First-principles data

compound; case; method; remark; result
clean Si0.25Ge0.75(001)-2×1; band of the antisymmetric As-H stretch of AsH2 bonded to Si (one mode per cell) at the reacting site after the step AsH3(g) → AsH2* + H* (at the two atoms of one dimer (bare Si and bare Si)), 2.5 nm² cell; DFT (PBEsol); the product may have lower forms; average length of the stretching bonds 1.537 Å
m-hafnium dioxide; N at the O position next to Li in an interstitial position, charge -1, spin 1/2, on the O site with 4 Hf at a mean 2.20 Å, about C1 symmetry, nucleus: Hf with 7 O at 2.04 to 2.26 Å, 5.76 Å from the atom with the most spin; hybrid DFT (HSE06); "hardly checked against measurements for such a metal; this charge is never the stable one; the orbital term is left out, and may be large; the isotropic part lacks core polarization"; "principal component of A(¹⁷⁷Hf) with the smallest absolute value 15.1 MHz; ¹⁷⁷Hf principal hyperfine coupling constant (middle by magnitude) 16.5 MHz; ¹⁷⁷Hf HFC principal value Aii (greatest in magnitude) 17.0 MHz"
Si-O bond-breaking step in wet etching of low-k SiCOH (modeled by the Si(CH3)(OH)2-OSiH3 cluster) by HF in water; 1 extra explicit H2O, etchant concentration 1 mol/L, stepwise via adduct; DLPNO-CCSD(T)/CBS//B3LYP-D4 plus ωB97M-V/SMD solvation; this method missed its lab check; "relative Gibbs energy of the pre-reactive complex (25 °C, separated reactants as zero) 23.7 kJ/mol; relative Gibbs free energy of TS1 (Si-F bond forming and 2 H transfers, 25 °C, separated reactants set to zero) 94.9 kJ/mol; ΔG(separated reactants → intermediate adduct) at 25 °C 61.3 kJ/mol; G_rel of the second TS (Si–O bond rupture with 2 H transfers, 25 °C, isolated reactants = 0) 86.9 kJ/mol; ΔG(separated reactants → product complex) at 25 °C 5.0 kJ/mol"
4H-carborundum; Be at the Si position next to Sc at the Si position, 4H polytype, charge 0, spin 1/2, on the quasi-cubic site of Si and the quasi-cubic site of Si, about C1 symmetry, nucleus: C with 1 C at 1.50 Å, 2 Si at 1.90 to 1.91 Å and 1 Be at 1.91 Å, with the most spin; PBEsol on HSE06 geometries; -; "isotropic HFCC for ¹³C 11.2 MHz; ¹³C anisotropic hyperfine parameter b (A∥ = a + 2b) 20.1 MHz; local spin population from Voronoi analysis 0.214 electrons"